Simulation summary

Formula; Space group; Method; Result
monoclinic K2Ru(NO)(NO2)2Cl3; #11; r2SCAN; "electrons per atom (filled shells, Cl 3p) 5.5; band centre from the valence band top (filled shells, Cl 3p) -1.53 eV; electrons per atom (filled shells, O 2p) 4.3; band centre from the valence band top (filled shells, O 2p) -4.02 eV"
BaPtAl9; P63/mmc; r2SCAN; "electrons per atom (filled shells, Ba 5p) 5.9; band centre from the Fermi level (filled shells, Ba 5p) -13.88 eV; electrons per atom (filled shells, Pt 5d) 9.0; band centre from the Fermi level (filled shells, Pt 5d) -5.22 eV; electrons per atom (filled shells, Al 3p) 2.2; band centre from the Fermi level (filled shells, Al 3p) -3.83 eV"
trigonal calcium copper zinc arsenide Ca3Cu2Zn2As4; #164; r2SCAN; "electrons per atom (filled shells, Cu 3d) 9.8; band centre from the valence band top (filled shells, Cu 3d) -3.54 eV; electrons per atom (filled shells, Zn 3d) 10; band centre from the valence band top (filled shells, Zn 3d) -8.18 eV; electrons per atom (filled shells, As 4s) 1.8; band centre from the valence band top (filled shells, As 4s) -11.77 eV"
cubic indium gallium chloride In5GaCl8; #216; r2SCAN+rVV10; "electrons per atom (filled shells, Cl 3p) 5.4; band centre from the valence band top (filled shells, Cl 3p) -3.02 eV"